First-principles data

Formula & Space group & Case & Theory & Remark & Result \\
\hline
orthorhombic MoP2 & Cmc21 & As_P (5-fold site), dopant: As, 12.5% & LDA & - & density of states within about 0.4 eV of the Fermi level 0.193 states/eV per atom \\
tetragonal Ta2Ir2AlSb & I-42d & (110) facet, d_slab = 10.7 Å & LDA & - & theoretical band gap 0.00 eV \\
monoclinic Ti2Pd5 & C2/c & (001) facet, d_slab = 10.6 Å & PBEsol & - & work function 4.16 eV \\
rhombohedral SrIrRh2Ga4 & R-3m & v_Ir⁰, vs. pure elements, 32 atoms/cell & HSE06 & doubtful: it includes the strain energy of another functional's geometry & formation energy 0.82 eV \\